Computed values

Task: estimate the PBE0-D3(BJ) result for the gas-phase reaction [InH2(SMe)]2 → 2 InH2(SMe) (remark: not checked against measurements).
Answer: dissociation enthalpy at 298 K 162.0 kJ/mol and reaction entropy at 298 K and 1 bar 191 J/(mol K)

Q: What does PBE0-D3(BJ) give for the gas-phase reaction [Be(NH2)2]2 → 2 Be(NH2)2 (remark: not checked against measurements)?
A: The dissociation enthalpy at 298 K is 211.7 kJ/mol and the reaction entropy at 298 K and 1 bar is 170 J/(mol K).

Q: What does ωB97M-V//PBE0-D3(BJ) give for the gas-phase reaction [B(NEt2)3]2 → 2 B(NEt2)3 (remark: not checked against measurements; the dimer is a loose pair)?
A: The dissociation enthalpy at 298 K is 35.7 kJ/mol, the Gibbs energy of reaction at 298 K and 1 bar is -21 kJ/mol, the Gibbs energy of reaction at 500 K and 1 bar is -60 kJ/mol and the Gibbs energy of reaction at 700 K and 1 bar is -99 kJ/mol.

Q: What does ωB97M-V//PBE0-D3(BJ) give for the gas-phase reaction [NbI5]2 → 2 NbI5 (remark: not checked against measurements)?
A: The dissociation enthalpy at 298 K is 63.7 kJ/mol, the Gibbs energy of reaction at 298 K and 1 bar is 3 kJ/mol, the Gibbs energy of reaction at 500 K and 1 bar is -43 kJ/mol and the Gibbs energy of reaction at 700 K and 1 bar is -89 kJ/mol.